{"compound": "MgAl2O4", "space_group": "I-42m", "method": "r2SCAN", "decomposition energy (negative if stable) [meV atom⁻¹]": 193}
{"compound": "rhombohedral Hf2Nb2Mn6GaAl", "space_group": "R3m, #160", "system": "(11-26) facet", "method": "r2SCAN", "surface energy γ [J m⁻²]": 2.16}
{"compound": "tetragonal NbTeF2", "space_group": "P4/mmm, #123", "method": "r²SCAN+rVV10", "V/N [Å³/atom]": 17.8}
{"compound": "trigonal AlGeTaO6", "space_group": "P-31c, #163", "method": "r²SCAN+U", "ΔHf [eV atom⁻¹]": -2.81}
{"compound": "tetragonal Ti3Te2", "space_group": "I4/mmm, #139", "method": "r²SCAN+DMFT at 600 K with a fixed double counting, paramagnetic", "DMFT bandgap Eg in the PM phase [eV]": 0.0, "m*/m_DFT from DMFT": 1.23, "DMFT Sommerfeld coefficient Cel/T per formula unit [mJ/(mol K²)]": 9.2, "largest instantaneous local magnetic moment along one axis from DMFT [μB]": 1.64, "maximum persistent local moment μ_loc (one Cartesian component, paramagnetic DMFT) [μB]": 0.20}
{"compound": "orthorhombic MgAl2Se4", "space_group": "Pnma, #62", "method": "r²SCAN+rVV10", "compression modulus [GPa]": 60}
{"compound": "monoclinic BaFeInO4", "space_group": "P21, #4", "method": "r²SCAN+U", "max. atomic moment [μB]": 3.86, "net magnetization [T]": 0.00, "E(lowest non-FM order) − E(FM) [meV per magnetic atom]": -216}
{"compound": "orthorhombic VCrMn4Co6B6", "space_group": "Amm2, #38", "method": "r2SCAN", "D_calc [g/cm³]": 7.33, "decomposition energy (negative if stable) [meV atom⁻¹]": 33, "cohesive energy (E_coh) [eV atom⁻¹]": 5.18, "DOS at EF [per eV per atom]": 0.50}
{"compound": "orthorhombic MoAsO4", "space_group": "Pna21, #33", "system": "gap: HSE06, wavelength: 589, thickness: 500", "method": "r²SCAN+U with independent particles and HSE06's gap", "polarization-dependent absorption edge shift [eV]": 0.54, "linear absorption coefficient at a wavelength of 589 nm [per μm]": 8.50, "theoretical maximum solar cell efficiency for a film 500 nm thick [%]": 24.0, "ε∞ (IPA)": 6.36}
{"compound": "tetragonal LiCd2GaTe4", "space_group": "I-42m, #121", "system": "light: sun, lifetime: 1, gap: HSE06, bands: semilocal", "method": "HSE06, with r²SCAN's spin-orbit correction", "calculated absorber band gap in the cell [eV]": 1.90}
{"compound": "orthorhombic Cu2RhO2F", "space_group": "Pnma, #62", "method": "r2SCAN", "D_calc [g/cm³]": 6.31, "decomposition energy (negative if stable) [meV atom⁻¹]": 54, "cohesive energy (E_coh) [eV atom⁻¹]": 4.24}
{"compound": "Tl5Si2", "space_group": "I4/mmm", "method": "r2SCAN", "ΔHf [eV atom⁻¹]": 0.26}